Calculated properties

Task: estimate the r2SCAN on r2SCAN+rVV10 geometries result for an F atom (in F5Mo; bonded to Mo; F-Mo 1.81 Å; one of 3 alike) of reacted MoF6 (split into F5Mo (on Hf and O) and F (on Hf)) on F-terminated monoclinic HfO2(001) (7.6 bridging F/nm²) (coverage 0.95 per nm²) (remark: one of several forms of this termination; the surface is metastable, as it has a lower form; other products may be lower).
Answer: Bader charge on F in the ground state -0.52 e and range of initial-state F 1s core-level shifts among like atoms (max − min) 0.59 eV

Q: What does r2SCAN on r2SCAN+rVV10 geometries give for an F atom (in CF; bonded to C) of reacted CF2 (split into CHFO (with OH from the slab, on Zr) and F (on Zr)) on hydroxylated m-ZrO2(-111) at a bridging OH coverage of 4.5 nm⁻² (coverage 0.75 per nm²) (remark: other products may be lower)?
A: The Bader charge on F in the ground state is -0.68 e.

Q: What does r2SCAN on r2SCAN+rVV10 geometries give for an F atom (bonded to C; one of 4 alike) of intact adsorbed hexafluoroacetylacetone (enol) on clean AlN(10-10) slab (coverage 1.08 per nm²) (remark: at best metastable, as a reacted form is lower)?
A: The Bader charge on F in the ground state is -0.66 e, the Bader charge on core-ionised F, counting the hole's positive charge is 0.07 e, the core-hole-induced increase in the adsorbate's Bader electron count (overestimates CT) is 0.17 and the range of initial-state F 1s core-level shifts among like atoms (max − min) is 0.49 eV.

Task: estimate the DFT-r2SCAN result for F bound to the Ir vacancy in IrSi (Pnma) (F next to 1 Si and 1 Ir).
Answer: net Bader charge of fluorine -0.86 e and QTAIM atomic basin volume of F 10.1 Å³

Q: What does r2SCAN on r2SCAN+rVV10 geometries give for a surface F atom (bonded to Si, and to Ta of the adsorbate; 0.2 Å above the adsorbate-free surface's top heavy atom) beside intact adsorbed Ta(NMe2)5 on Si(100)-(2×1):F with F–Si–Si–F dimers (coverage 0.85 per nm²) (remark: at best metastable, as a reacted form is lower)?
A: The Bader charge on F in the ground state is -0.85 e and the Bader charge on core-ionised F, counting the hole's positive charge is -0.09 e.

Q: What does r2SCAN on r2SCAN+rVV10 geometries give for an F atom (bonded to C; one of 2 alike) of intact adsorbed CF2 on amorphous Al2O3 with a surface fluorine density of 7.2 nm⁻² (coverage 0.90 per nm²) (remark: one small patch, and a learned potential made the glass; the surface is metastable, as it has a lower form; at best metastable, as a reacted form is lower)?
A: The Bader charge on F in the ground state is -0.64 e.

Task: estimate the DFT-r2SCAN result for F on the O site complexed with Zn on the Ga site in monoclinic Ga2O3 (charge 0, on the O site with 3 Ga at 1.84 to 1.94 Å and the Ga site with 4 O at 1.84 to 1.87 Å, atom: F with 2 Ga at 2.06 Å, 1 Zn at 2.09 Å and 1 O at 2.57 Å, part of the defect).
Answer: ground-state Bader charge of F -0.79 e

Task: estimate the r2SCAN on r2SCAN+rVV10 geometries result for an F atom (in F5W; bonded to W; F-W 1.90 Å; one of 4 alike) of the adsorbed product of the step WF6 → WF5* + F* on clean InAs(110) slab (coverage 0.64 per nm²) (remark: the product may have lower forms).
Answer: Bader charge on F in the ground state -0.68 e and range of initial-state F 1s core-level shifts among like atoms (max − min) 0.31 eV